1. Ag2SiS3 (space group P21/c), (001) surface, ending in half a plane of Ag over 2 S, Ag, S, 2 Si, S, Ag, 2 S, 2 Ag and 2 S, from the bulk band edges: r2SCAN electron affinity 3.80 eV
2. BaCr<sub>x</sub>Co<sub>1−x</sub>P<sub>2</sub>O<sub>7</sub> (x = 0.25) (space group P-1), randomly mixed alloy: r2SCAN+U mixing energy 1.4 meV/atom, interaction parameter 0.080 eV per shared site, net spin moment 0.00 μB/atom, density 4.23 g/cm³, volume above Vegard's law 0.1 %
3. AgAl(SO<sub>4</sub>)<sub>2</sub> (space group C2/m), (001) facet, top layer half a plane of Ag, then O, from the bulk band edges: r2SCAN electron affinity 1.72 eV
4. CaFe<sub>2</sub>Si<sub>2</sub> (space group I4/mmm), (103) facet, top layer Fe, then Si: r2SCAN surface energy 1.33 J/m2
5. Chevrel-phase YMo<sub>6</sub>S<sub>8</sub> (space group R-3), (11-20) facet, top layer half a plane of S, then half a plane of S and Mo: r2SCAN outer atoms move out from slab middle (S) 0.07 Å
6. Sc2Mg2PtAuZn2 (space group P-4m2), (100) surface, ending in ScMgAuZn over ScMgPtZn and, on the other side, ending in ScMgPtZn over ScMgAuZn: r2SCAN mean surface energy 1.23 J/m², mean tensile surface stress averaged over directions 1.1 N/m
7. Ba<sub>2</sub>Bi<sub>2</sub>O<sub>7</sub> (space group Imma), native oxygen interstitial (O<sub>i</sub>), Δμ from equilibrium with the host's decomposition products: r2SCAN with HSE06 band edges formation energy with Fermi level in mid gap 0.46 eV
8. rhombohedral ScInF6 (space group R-3), (01-12) surface plane, outermost layer half a plane of F, subsurface 2 F and ScIn, from the bulk band edges: r2SCAN ionization energy 11.08 eV
9. pabstite (BaO$_{9}$Si$_{3}$Sn), substitutional K impurity at the Ba site (KBa): r2SCAN with HSE06 band edges (remark: further charges may be stable) unpaired electrons (charge 0) 1, unpaired electrons (charge -1) 0.00
10. cinnabar (HgS) (space group P3221), In on Hg's site: HSE06 transition level above valence band (+1/-1) 2.10 eV, transition level below conduction band (+1/-1) 0.20 eV
11. rhombohedral lanthanum aluminum oxide, silicon–hafnium complex (Si<sub>Al</sub>–Hf<sub>Al</sub>): HSE06 binding energy (positive if they attract) (Hf_Al(+1) + Si_Al(+1) → Hf_Al–Si_Al(+2)) -0.03 eV
12. SnVO<sub>4</sub> (space group Cmmm), (010) facet, top layer O, then SnVO<sub>2</sub>: r2SCAN+U surface energy 0.97 J/m2
13. Gd3CuSiS7 (space group P63), (10-10) surface, ending in S over S and Gd, from the bulk band edges: r2SCAN electron affinity 3.87 eV
14. 4H-carborundum, oxygen–scandium complex (O<sub>i</sub>–Sc<sub>Si</sub>): HSE06 metastable transition level above valence band (-2/-3) 2.08 eV, metastable transition level below conduction band (-2/-3) 1.06 eV
15. Zr<sub>2</sub>AsTe<sub>2</sub> (space group R-3m): r2SCAN+rVV10 states at Fermi level with spin-orbit coupling 0.35 per eV per atom
16. V7Ga (space group I4/mmm), (001) surface, ending in VGa over 2 V and, on the other side, ending in 2 V over 2 V and 2 V: r2SCAN mean surface energy 2.00 J/m², mean tensile surface stress averaged over directions 1.7 N/m
17. CaC<sub>2</sub>O<sub>4</sub> (calcium ethanedioate) (space group Pmna), nitrogen atom occupying an oxygen lattice site (N<sub>O</sub>), Wyckoff position 8i (0.18, 0.05, 0.39), at the chemical potential limit that most favours the defect: r2SCAN with HSE06 band edges formation energy with Fermi level at valence band top (charge +1) 0.67 eV, formation energy with Fermi level at valence band top (charge 0) 3.27 eV, formation energy with Fermi level at valence band top (charge -1) 6.33 eV
18. CaPd<sub>2</sub>Ge<sub>2</sub> (space group I4/mmm), neutral vacancy on the germanium sublattice (V<sub>Ge</sub>), in the germanium-rich limit: r2SCAN defect formation energy 1.79 eV
19. Fe3Al13 (space group R3c), (11-20) surface, ending in 2 Al over Fe and, on the other side, ending in 4 Al over 2 Al: r2SCAN mean surface energy 1.62 J/m², mean tensile surface stress averaged over directions 2.7 N/m
20. YIrGa (space group Pnma), (001) facet, top layer Y, then Ir: r2SCAN surface energy 1.59 J/m2
21. SrCo<sub>2</sub>Sn<sub>8</sub> (space group Cccm), (110) facet, top layer half a plane of Sn, then Sr: r2SCAN surface energy 0.51 J/m2
22. petedunnite (CaZnSi2O6) (space group C2/c), (110) surface, ending in O over Zn, from the bulk band edges: r2SCAN electron affinity 2.70 eV
23. ordered Cd<sub>0.5</sub>Zn<sub>0.5</sub>Se (space group Cm), (30-1) facet, top layer Cd<sub>2</sub>Zn<sub>2</sub>Se<sub>3</sub>, then Se and, on the other side, top layer Se, then Cd<sub>2</sub>Zn<sub>2</sub>Se<sub>3</sub>: r2SCAN+rVV10 mean surface energy 0.52 J/m², mean tensile surface stress averaged over directions 0.3 N/m
24. LaBiO4 (space group C2/c), (010) surface, ending in 2 O over La, from the bulk band edges: HSE06 electron affinity 5.74 eV
25. ordered Hf<sub>0.5</sub>Zr<sub>0.5</sub>O<sub>2</sub> (space group Pc), yttrium–strontium complex (Y<sub>Hf</sub>–Sr<sub>Hf</sub>), ordered alloy: HSE06 (remark: the host may rearrange around Sr_Hf–Y_Hf(+2); shallow levels aren't counted) highest stable charge 2 e
26. SrCaTeSe (space group R3m), selenium-on-tellurium antisite (Se<sub>Te</sub>), growth conditions giving the lowest defect formation energy: r2SCAN+rVV10 with HSE06 band edges formation energy with Fermi level in mid gap 0.02 eV
27. CdGaSbS (space group R3m), Si on Ga's site, in the growth that favours it most: r2SCAN+rVV10 with HSE06 band edges formation energy with Fermi level at valence band top (charge +1) 0.04 eV, formation energy with Fermi level at valence band top (charge 0) 0.93 eV
28. V<sub>3</sub>AsTe<sub>3</sub> (space group P6<sub>3</sub>/m), (21-31) facet, top layer V, then Te, from the bulk band edges: r2SCAN ionization energy 4.96 eV
29. Sr<sub>3</sub>CaHf<sub>4</sub>O<sub>12</sub> (space group Pm), strontium-on-calcium antisite (Sr<sub>Ca</sub>), growth conditions giving the lowest defect formation energy: r2SCAN with HSE06 band edges (remark: further charges may be stable; Its formation energy is below zero at every Fermi level, so either the crystal takes up this defect in bulk, or a competing phase that would limit it isn't listed) formation energy with Fermi level in mid gap -0.14 eV
30. Sn<sub>x</sub>Si<sub>1−x</sub>Se<sub>2</sub> (x = 0.636) (space group P-3m1), randomly mixed alloy: r2SCAN+rVV10 mean nearest neighbour distances (Sn–Se) 2.69 Å, mean nearest neighbour distances (Si–Se) 2.51 Å
31. Cu<sub>2</sub>MgSnTe<sub>4</sub> (space group I-4), (103) facet, top layer Te, then Cu, from the bulk band edges: r2SCAN+rVV10 ionization energy 5.26 eV
32. monoclinic ZnNbO3F (space group C2/m), (001) surface plane, outermost layer O, subsurface O and ZnNbF: r2SCAN surface energy 0.65 J/m2